Computed values

r2SCAN ΔSCF on r2SCAN+rVV10 geometries run on clean GaAs(110), surface Ga atom (bonded to 3 As, and to O of the adsorbate; 0.5 Å below the adsorbate-free surface's top heavy atom) beside intact adsorbed iPrOH, at a coverage of 0.74/nm² (remark: its lab check passed, but had no case like this; its calibration, in a metal, may not carry over) finished: binding energy E_b of the gallium 2p3/2 level with respect to the vacuum level of the surface without adsorbates (calibrated to one measured line) = 1121.99 eV
PBEsol ΔSCF on r2SCAN+rVV10 geometries run on (010)-oriented β-Ga2O3 with a hydroxylated surface (terminal OH: 5.8 × 10¹⁴ cm⁻², bridging OH: 5.8 × 10¹⁴ cm⁻²), surface Ga atom (bonded to 5 O, and to O of the adsorbate; 1.8 Å below the adsorbate-free surface's top heavy atom) beside the adsorbed product of the step O-GaMe2* + H2O → O-GaMe(OH)* + CH4 (earlier: GaMe3 binds at O-H and loses Me as CH4), at a coverage of 0.73/nm² (remark: its lab check passed, but had no case like this; its calibration, in a metal, may not carry over; the product may have lower forms) finished: binding energy E_b of the gallium 2p3/2 level with respect to the vacuum level of the surface without adsorbates (calibrated to one measured line) = 1122.05 eV
r2SCAN ΔSCF on r2SCAN+rVV10 geometries run on bare GaN(10-10), surface Ga atom (bonded to 3 N, and to O of the adsorbate; level with the adsorbate-free surface's top heavy atom; Ga-N 1.87 to 1.95 Å, Ga-adsorbate O 2.16 Å) beside intact adsorbed CO2, coverage 1.01 per nm² (remark: its lab check passed, but had no case like this; its calibration, in a metal, may not carry over) finished: binding energy E_b of the gallium 2p3/2 level with respect to the vacuum level of the surface without adsorbates (calibrated to one measured line) = 1122.11 eV